VTa2N3 (R32), on the lattice of VW2N3
functional: PBEsol+DMFT
maximum long-time d-shell magnetic moment in the paramagnetic phase: 0.028 μB
largest equal-time local magnetic moment of any d shell: 1.635 μB
mass enhancement factor: 1.111

Sc$_4$MoWN$_8$ (F222)
functional: HSE
atomic volume: 13 Å^3/atom

Ni3In2Au (P6/mmm)
functional: SG4
atomic volume: 16 Å^3/atom

Ag$_2$Zn$_5$Al (I4/mmm)
functional: OFR2
near-Fermi-level density of states (DOS, window half-width ≈ 0.2 eV): 0.316 states/eV per atom